r2SCAN+rVV10 run on B2AsP (I-42d), (211) surface (remark: may be polar) finished: surface energy = 2.08 J/m²
r2SCAN+rVV10 with HSE06 band edges run on R-3m Bi(0001) on Cmc21 BaMgF4(010) (remark: this method failed a lab check: a barrier's change between two metals on one substrate) finished: electron barrier = 3.68 eV, hole barrier = 5.79 eV
DFT-r2SCAN run on InP(110) contacted by CoSi finished: interface energy = 1.61 J/m²
an estimate of the branch point (r2SCAN+rVV10) run on BaSi2-type BaGe2 finished: height of the branch point above the valence-band top = 0.15 eV
r2SCAN+rVV10 run on ZnRh2O4(100) covered by IrO2(110) finished: shortest distance across = 1.96 Å, interface dipole = 0.819 eV
DFT-r2SCAN run on SbScTi (P4/nmm, tetragonal) finished: largest atomic moment = 0.67 μB, magnetisation = 0.00 T, size of the spin polarisation at Fermi level = 0.00 %, lead of parallel spins over the best other order = -17 meV per magnetic atom
r2SCAN+rVV10 with HSE06 band edges run on MgF2(100) contacted by cubic NbN(100) (remark: this method failed a lab check: a barrier's change between two metals on one substrate) finished: electron barrier = 1.96 eV, hole barrier = 7.67 eV
r2SCAN with HSE06 band edges run on InP(110) contacted by MoSi2 (remark: this method failed a lab check: a barrier's change between two contacts on one III–V crystal; this method failed a lab check: a barrier's change between two nitrides or other such compounds on Si or Ge) finished: electron barrier = 0.350 eV, hole barrier = 0.986 eV